First-principles data

formula, system, method, remark, result
"(Ca, Si)-codoped w-AlN with Ca on 8.33% and Si on 8.33% of cation sites", "(0001) film at -1% biaxial strain, one quasi-random Al40Ca4Si4N48 cell, single domain", PBEsol, not checked against measurements, "piezoelectric modulus e33 1.39 C m⁻²; piezoelectric modulus e31 -0.61 C m⁻²; piezoelectric modulus e15 -0.47 C m⁻²; effective piezoelectric stress coefficient e31,f of a clamped film -1.07 C m⁻²"
polar orthorhombic (Pca21) HfO2 with In on 6.25% of the cation sites and compensating vacancies on 1.56% of the O sites, "(111) film at +2% biaxial strain, one quasi-random Hf30In2O63 cell, single domain, axis 1 the long one and 3 along the polarization as counted from fluorite", PBEsol, not checked against measurements, piezoelectric modulus e33 -1.27 C m⁻²; piezoelectric modulus e31 -2.28 C m⁻²; piezoelectric modulus e32 -1.48 C m⁻²; piezoelectric modulus e15 -0.34 C m⁻²; piezoelectric modulus e24 0.59 C m⁻²
wurtzite AlN with Sc on 50% of the cation sites, "(0001) film at +2% biaxial strain, one quasi-random Al24Sc24N48 cell, single domain", r²SCAN, not checked against measurements, "piezoelectric modulus e33 4.61 C m⁻²; piezoelectric modulus e31 -0.90 C m⁻²; piezoelectric modulus e15 -0.03 C m⁻²; effective piezoelectric stress coefficient e31,f of a clamped film -6.46 C m⁻²"
"wurtzite Al₀.₇₅Sc₀.₂₅N with C and O substituting for 4.17% and 4.17% of the anions, respectively", "stress-free, one quasi-random Al36Sc12C2N44O2 cell, single domain", LDA, not checked against measurements, "piezoelectric modulus e33 2.82 C m⁻²; piezoelectric modulus e31 -0.89 C m⁻²; piezoelectric modulus e15 -0.28 C m⁻²; effective piezoelectric stress coefficient e31,f of a clamped film -2.62 C m⁻²"
wurtzite-structure GaN with 8.33% of its cation sites occupied by In, "(0001) film at -3% biaxial strain, one quasi-random Ga44In4N48 cell, single domain", PBEsol, not checked against measurements, "piezoelectric modulus e33 0.48 C m⁻²; piezoelectric modulus e31 -0.74 C m⁻²; piezoelectric modulus e15 -0.47 C m⁻²; effective piezoelectric stress coefficient e31,f of a clamped film -0.86 C m⁻²"
wurtzite-structure GaN with 25% of its cation sites occupied by Sc, "stress-free, one quasi-random Ga36Sc12N48 cell, single domain", HSE06, not checked against measurements, "piezoelectric modulus e33 1.45 C m⁻²; piezoelectric modulus e31 -0.50 C m⁻²; piezoelectric modulus e15 -0.25 C m⁻²; effective piezoelectric stress coefficient e31,f of a clamped film -1.13 C m⁻²"
"wurtzite AlN with La on 25% of the cation sites, with the dopants confined to every second basal plane", "stress-free, Al36La12N48 cell, single domain", r2SCAN+rVV10, not checked against measurements, "piezoelectric modulus e33 0.68 C m⁻²; piezoelectric modulus e31 -0.38 C m⁻²; piezoelectric modulus e15 -0.67 C m⁻²; effective piezoelectric stress coefficient e31,f of a clamped film -0.62 C m⁻²"
polar orthorhombic Hf₀.₅Zr₀.₅O₂ (space group 29) with cation-site La at 6.25% and compensating O vacancies on 1.56% of the O sublattice, "(111) film at 0% biaxial strain, one quasi-random Hf15Zr15La2O63 cell, single domain, axis 1 the long one and 3 along the polarization as counted from fluorite", LDA, not checked against measurements, piezoelectric modulus e33 -1.60 C m⁻²; piezoelectric modulus e31 -1.15 C m⁻²; piezoelectric modulus e32 -1.55 C m⁻²; piezoelectric modulus e15 -0.17 C m⁻²; piezoelectric modulus e24 0.70 C m⁻²
wurtzite Al0.67Sc0.33N with Ti on 2.08% of the cation sites and C on 2.08% of the anion sites, "stress-free, one quasi-random Al31Sc16TiCN47 cell, single domain", r²SCAN, not checked against measurements, "piezoelectric modulus e33 2.51 C m⁻²; piezoelectric modulus e31 -0.72 C m⁻²; piezoelectric modulus e15 -0.21 C m⁻²; effective piezoelectric stress coefficient e31,f of a clamped film -2.33 C m⁻²"
wurtzite GaN, "stress-free, single domain", PBEsol, not checked against measurements, "piezoelectric modulus e33 0.75 C m⁻²; piezoelectric modulus e31 -0.43 C m⁻²; piezoelectric modulus e15 -0.29 C m⁻²; effective piezoelectric stress coefficient e31,f of a clamped film -0.61 C m⁻²"
"wurtzite AlN with Mg on 12.5% of the cation sites and Zr on 12.5% of the cation sites, with the dopants filling whole columns along c", "stress-free, Al36Mg6Zr6N48 cell, single domain", HSE06, not checked against measurements, "piezoelectric modulus e33 2.01 C m⁻²; piezoelectric modulus e31 -0.71 C m⁻²; piezoelectric modulus e15 -0.29 C m⁻²; effective piezoelectric stress coefficient e31,f of a clamped film -1.53 C m⁻²"
wurtzite-structure ZnO with 25% of its cation sites occupied by Be, "stress-free, one quasi-random Zn36Be12O48 cell, single domain", r2SCAN+rVV10, not checked against measurements; functionals disagree widely, piezoelectric modulus e33 1.13 C m⁻²
wurtzite BeO with Mg on 50% of the cation sites, "stress-free, one quasi-random Be24Mg24O48 cell, single domain", LDA, not checked against measurements, "piezoelectric modulus e33 2.32 C m⁻²; piezoelectric modulus e31 -0.66 C m⁻²; piezoelectric modulus e15 -0.26 C m⁻²; effective piezoelectric stress coefficient e31,f of a clamped film -2.14 C m⁻²"
"Y-doped wurtzite AlN (16.7% of cations replaced), dopants in full columns along [0001]", "stress-free, Al40Y8N48 cell, single domain", LDA, not checked against measurements, "piezoelectric modulus e33 1.88 C m⁻²; piezoelectric modulus e31 -0.74 C m⁻²; piezoelectric modulus e15 -0.43 C m⁻²; effective piezoelectric stress coefficient e31,f of a clamped film -1.45 C m⁻²"
wurtzite GaN with Gd on 33.3% of the cation sites, "(0001) film at 0% biaxial strain, one quasi-random Ga32Gd16N48 cell, single domain", r2SCAN+rVV10, not checked against measurements, "piezoelectric modulus e33 1.59 C m⁻²; piezoelectric modulus e31 -0.68 C m⁻²; piezoelectric modulus e15 -0.39 C m⁻²; effective piezoelectric stress coefficient e31,f of a clamped film -1.51 C m⁻²"
polar orthorhombic ZrO₂ (space group 29) with cation-site Ba at 6.25% and compensating O vacancies on 3.12% of the O sublattice, "stress-free, one quasi-random Zr30Ba2O62 cell, single domain, axis 1 the long one and 3 along the polarization as counted from fluorite", PBEsol, not checked against measurements, piezoelectric modulus e33 -1.68 C m⁻²; piezoelectric modulus e31 -1.51 C m⁻²; piezoelectric modulus e32 -2.25 C m⁻²; piezoelectric modulus e15 -0.36 C m⁻²; piezoelectric modulus e24 0.55 C m⁻²
"wurtzite AlN with Y on 25% of the cation sites, with the dopants confined to every second basal plane", "stress-free, Al36Y12N48 cell, single domain", HSE06, not checked against measurements, "piezoelectric modulus e33 1.47 C m⁻²; piezoelectric modulus e31 -0.53 C m⁻²; piezoelectric modulus e15 -0.48 C m⁻²; effective piezoelectric stress coefficient e31,f of a clamped film -1.16 C m⁻²"
Mo-doped polar orthorhombic (Pca2_1) HfO₂ with Mo on 6.25% of the cation sites and compensating vacancies on 3.12% of the cation sites, "stress-free, one quasi-random Hf29Mo2O64 cell, single domain, axis 1 the long one and 3 along the polarization as counted from fluorite", PBEsol, not checked against measurements, piezoelectric modulus e33 -1.50 C m⁻²; piezoelectric modulus e31 -2.25 C m⁻²; piezoelectric modulus e32 -1.60 C m⁻²; piezoelectric modulus e15 -0.31 C m⁻²; piezoelectric modulus e24 0.58 C m⁻²
wurtzite AlN with Zn on 25% of the cation sites and Zr on 25% of the cation sites, "stress-free, one quasi-random Al24Zn12Zr12N48 cell, single domain", HSE06, not checked against measurements, "piezoelectric modulus e33 2.75 C m⁻²; piezoelectric modulus e31 -0.54 C m⁻²; piezoelectric modulus e15 -0.27 C m⁻²; effective piezoelectric stress coefficient e31,f of a clamped film -2.25 C m⁻²"
polar orthorhombic (Pca21) ZrO2 with Se on 6.25% of the anion sites, "stress-free, Zr32O60Se4 cell, single domain, axis 1 the long one and 3 along the polarization as counted from fluorite", r2SCAN+rVV10, not checked against measurements, piezoelectric modulus e33 -2.01 C m⁻²; piezoelectric modulus e31 -1.37 C m⁻²; piezoelectric modulus e32 -1.22 C m⁻²; piezoelectric modulus e15 -0.15 C m⁻²; piezoelectric modulus e24 0.29 C m⁻²
polar orthorhombic HfO₂ (space group 29) with cation-site La at 12.5% and compensating O vacancies on 3.12% of the O sublattice, "(001) film at 0% biaxial strain, one quasi-random Hf28La4O62 cell, single domain, axis 1 the long one and 3 along the polarization as counted from fluorite", LDA, not checked against measurements, piezoelectric modulus e33 -0.68 C m⁻²; piezoelectric modulus e31 -0.39 C m⁻²; piezoelectric modulus e32 -1.33 C m⁻²; piezoelectric modulus e15 0.17 C m⁻²; piezoelectric modulus e24 0.60 C m⁻²
"(Mg, Hf)-codoped w-Al₀.₆₇Sc₀.₃₃N with Mg on 2.08% and Hf on 2.08% of cation sites", "stress-free, one quasi-random Al30Sc16HfMgN48 cell, single domain", HSE06, not checked against measurements, "piezoelectric modulus e33 2.62 C m⁻²; piezoelectric modulus e31 -0.72 C m⁻²; piezoelectric modulus e15 -0.22 C m⁻²; effective piezoelectric stress coefficient e31,f of a clamped film -2.49 C m⁻²"
polar orthorhombic ZrO₂ (space group 29) with cation-site Y at 6.25% and compensating O vacancies on 1.56% of the O sublattice, "(001) film at -1% biaxial strain, one quasi-random Zr30Y2O63 cell, single domain, axis 1 the long one and 3 along the polarization as counted from fluorite", LDA, not checked against measurements, piezoelectric modulus e33 -1.39 C m⁻²; piezoelectric modulus e31 -0.31 C m⁻²; piezoelectric modulus e32 -1.71 C m⁻²; piezoelectric modulus e15 0.02 C m⁻²; piezoelectric modulus e24 0.85 C m⁻²
wurtzite-structure GaN with 33.3% of its cation sites occupied by Sb, "stress-free, one quasi-random Ga32Sb16N48 cell, single domain", r²SCAN, not checked against measurements; functionals disagree widely, piezoelectric modulus e33 -0.96 C m⁻²